Calculated properties

r2SCAN on HSE06 geometries gives the complex formed by substitutional Mg on the Zr site and substitutional Ti on the Zr site in baddeleyite (ZrO₂) (charge -1, spin 1/2, about C1 symmetry, nucleus: Zr with 7 O at 2.03 to 2.26 Å, 2.21 Å from the atom with the most spin) (remark: this charge is never the stable one) a ⁹¹Zr quadrupole coupling constant CQ of 17.8 MHz and a net unpaired spin inside the atomic Voronoi polyhedron of -0.013 electrons.